compound & symmetry & case & method & remark & result \\
\hline
V3Mo5 & Im-3m & neutral Mo vacancy (next to 2 Mo and 6 V), 32-atom cell & r²SCAN-L & - & density of states within about 0.4 eV of the Fermi level 0.816 states/eV per atom \\
Ti$_5$Se$_4$ (001) & I4/m & film thickness 3.4 Å & BEEF-vdW & - & electron affinity 3.90 eV \\
LaCuO$_3$ & P2$_1$/c & - & DFT-PBEsol & doubtful & electron effective mass 3.30 electron masses \\
Sr$_2$Sc$_2$Ag$_2$TeSe$_5$ & Cm & - & DFT (r2SCAN) & - & onset of strong absorption (10 per μm) 2.300 eV; reflectance at 589 nm 29.49 %; refractive index at 589 nm 3.369; extinction coefficient at 589 nm 0.155; refractive index at 193 nm 1.909; extinction coefficient at 193 nm 1.766 \\
Y$_2$AuCuSi$_2$ (11-20) & P-6m2 & film thickness 8.3 Å & PET-MAD-S 1.6 (machine-learned potential) & - & surface energy 1.57 J/m² \\
BaRh$_2$GaAs & I4mm & $\mathrm{Hg_{Ga}}$, sublattice concentration 1/5 & MS0 & doubtful: it includes the strain energy of another functional's geometry & substitution energy 1.24 eV \\
Sb3AsSe8 & Cm & - & r²SCAN+D3(BJ) & - & density 5.546 g/cm³; mean distance to the nearest neighbour 2.487 Å; lattice constant a 16.14 Å; lattice constant b 4.001 Å; lattice constant c 12.10 Å; β of the conventional cell 124.8 ° \\
SrAu$_2$P (100) & I-4m2 & film thickness 4.3 Å & DFT-PBEsol & - & mean distance to the nearest neighbour 2.530 Å; distance between the film's outermost nuclei 2.316 Å; shortest distance between two atoms 2.352 Å \\